[r2SCAN+U] Mg1 O10 V4 in P-1: mean field temperature = 26 K, Curie Weiss temperature = 26 K, magnon bandwidth = 27 meV
[r2SCAN+U] Cr2 Mg1 O6 in Amm2: mean field temperature = 144 K, Curie Weiss temperature = 144 K